DFT-r2SCAN predicts that Ca2Cu4ZnGe3 (#115) has an intensity reflection coefficient at 450 nm of 50 %, an intensity reflection coefficient at 550 nm of 58 %, an intensity reflection coefficient at 633 nm of 65 % and an intensity reflection coefficient at 650 nm of 66 %.

r2SCAN+rVV10 predicts that NbPdSe5 (#63) has an intensity reflection coefficient at 450 nm of 39 %, an intensity reflection coefficient at 550 nm of 48 %, an intensity reflection coefficient at 633 nm of 48 % and an intensity reflection coefficient at 650 nm of 49 %.

DFT-r2SCAN predicts that Sc3Hf (#44) has an intensity reflection coefficient at 450 nm of 58 %, an intensity reflection coefficient at 550 nm of 54 %, an intensity reflection coefficient at 633 nm of 53 % and an intensity reflection coefficient at 650 nm of 52 %.

DFT-r2SCAN predicts that Zr4RhGe (I422) has an intensity reflection coefficient at 450 nm of 52 %, an intensity reflection coefficient at 550 nm of 55 %, an intensity reflection coefficient at 633 nm of 63 % and an intensity reflection coefficient at 650 nm of 63 %.

DFT-r2SCAN gives ordered YIn0.5Al0.5 (#123) an intensity reflection coefficient at 450 nm of 61 %, an intensity reflection coefficient at 550 nm of 61 %, an intensity reflection coefficient at 633 nm of 62 % and an intensity reflection coefficient at 650 nm of 62 %.

DFT-r2SCAN predicts that SrPd2P2 (#123) has an intensity reflection coefficient at 450 nm of 34 %, an intensity reflection coefficient at 550 nm of 42 %, an intensity reflection coefficient at 633 nm of 42 % and an intensity reflection coefficient at 650 nm of 44 %.

DFT-r2SCAN predicts that TiPdPtIn (#216) has an intensity reflection coefficient at 450 nm of 37 %, an intensity reflection coefficient at 550 nm of 44 %, an intensity reflection coefficient at 633 nm of 50 % and an intensity reflection coefficient at 650 nm of 49 %.

DFT-r2SCAN predicts that Ni3Cu (#187) has an intensity reflection coefficient at 450 nm of 65 %, an intensity reflection coefficient at 550 nm of 69 %, an intensity reflection coefficient at 633 nm of 72 % and an intensity reflection coefficient at 650 nm of 72 %.

DFT-r2SCAN gives Fe3Co5 (R-3m) an intensity reflection coefficient at 450 nm of 49 %, an intensity reflection coefficient at 550 nm of 49 %, an intensity reflection coefficient at 633 nm of 54 % and an intensity reflection coefficient at 650 nm of 55 %.

DFT-r2SCAN predicts that ordered Hf0.5Zr1.5Ir (#26) has an intensity reflection coefficient at 450 nm of 44 %, an intensity reflection coefficient at 550 nm of 48 %, an intensity reflection coefficient at 633 nm of 51 % and an intensity reflection coefficient at 650 nm of 51 %.

DFT-r2SCAN predicts that FeRh4PdGa2 (#123) has an intensity reflection coefficient at 450 nm of 58 %, an intensity reflection coefficient at 550 nm of 59 %, an intensity reflection coefficient at 633 nm of 59 % and an intensity reflection coefficient at 650 nm of 59 %.

DFT-r2SCAN predicts that Co2Ni (#63) has an intensity reflection coefficient at 450 nm of 69 %, an intensity reflection coefficient at 550 nm of 70 %, an intensity reflection coefficient at 633 nm of 69 % and an intensity reflection coefficient at 650 nm of 69 %.

DFT-r2SCAN predicts that ScAu7Zn5 (Imm2) has an intensity reflection coefficient at 450 nm of 60 %, an intensity reflection coefficient at 550 nm of 66 %, an intensity reflection coefficient at 633 nm of 71 % and an intensity reflection coefficient at 650 nm of 72 %.

DFT-r2SCAN gives LaBi2RuO8 (#65) an intensity reflection coefficient at 450 nm of 20 %, an intensity reflection coefficient at 550 nm of 26 %, an intensity reflection coefficient at 633 nm of 20 % and an intensity reflection coefficient at 650 nm of 19 %.

DFT-r2SCAN gives Y3TaRu4 (#123) an intensity reflection coefficient at 450 nm of 44 %, an intensity reflection coefficient at 550 nm of 45 %, an intensity reflection coefficient at 633 nm of 50 % and an intensity reflection coefficient at 650 nm of 52 %.

DFT-r2SCAN predicts that Nb3Mo4Cr (P4/mmm) has an intensity reflection coefficient at 450 nm of 58 %, an intensity reflection coefficient at 550 nm of 62 %, an intensity reflection coefficient at 633 nm of 64 % and an intensity reflection coefficient at 650 nm of 65 %.

DFT-r2SCAN gives δ-WC an intensity reflection coefficient at 450 nm of 48 %, an intensity reflection coefficient at 550 nm of 44 %, an intensity reflection coefficient at 633 nm of 43 % and an intensity reflection coefficient at 650 nm of 43 %.

r2SCAN+rVV10 gives Y6BiAs3P2 (#12) an intensity reflection coefficient at 450 nm of 35 %, an intensity reflection coefficient at 550 nm of 35 %, an intensity reflection coefficient at 633 nm of 37 % and an intensity reflection coefficient at 650 nm of 37 %.

DFT-r2SCAN predicts that ZrCrP (#139) has an intensity reflection coefficient at 450 nm of 48 %, an intensity reflection coefficient at 550 nm of 53 %, an intensity reflection coefficient at 633 nm of 56 % and an intensity reflection coefficient at 650 nm of 55 %.

DFT-r2SCAN predicts that Ba2Au3Zn2 (#63) has an intensity reflection coefficient at 450 nm of 52 %, an intensity reflection coefficient at 550 nm of 55 %, an intensity reflection coefficient at 633 nm of 60 % and an intensity reflection coefficient at 650 nm of 62 %.

DFT-r2SCAN predicts that Ca2RuGe2 (C2/m) has an intensity reflection coefficient at 450 nm of 44 %, an intensity reflection coefficient at 550 nm of 42 %, an intensity reflection coefficient at 633 nm of 44 % and an intensity reflection coefficient at 650 nm of 44 %.

DFT-r2SCAN gives Ba2InGe3 (#8) an intensity reflection coefficient at 450 nm of 43 %, an intensity reflection coefficient at 550 nm of 42 %, an intensity reflection coefficient at 633 nm of 41 % and an intensity reflection coefficient at 650 nm of 41 %.

r2SCAN+rVV10 predicts that InSnSb (#186) has an intensity reflection coefficient at 450 nm of 72 %, an intensity reflection coefficient at 550 nm of 72 %, an intensity reflection coefficient at 633 nm of 75 % and an intensity reflection coefficient at 650 nm of 76 %.

DFT-r2SCAN predicts that CaTi4Rh5 (P4/mmm) has an intensity reflection coefficient at 450 nm of 51 %, an intensity reflection coefficient at 550 nm of 44 %, an intensity reflection coefficient at 633 nm of 43 % and an intensity reflection coefficient at 650 nm of 44 %.